DFT results

Cu$_{2}$AgSrSb$_{2}$ (P$\bar{3}$m1), In substitutional on Sb, 1 in 8 / vdW-DF2 / D(E) averaged from about 0.4 eV below to about 0.4 eV above E$_{F}$ 0.351 states/eV per atom
MgSc4RuGa2 (R-3m), neutral Sc vacancy (14-fold site), 32-atom cell / HISS / D(E) averaged from about 0.4 eV below to about 0.4 eV above E$_{F}$ 0.363 states/eV per atom